Computed values

RhCrNb2 (P4/mmm) by BLYP => density of states within about 0.4 eV of the Fermi level 0.825 states/eV per atom
CdZnRu4Y6 (P4/mmm), 2 + 2 superlattice by WC (remark: doubtful: it includes the strain energy of another functional's geometry) => formation energy -0.36 eV per atom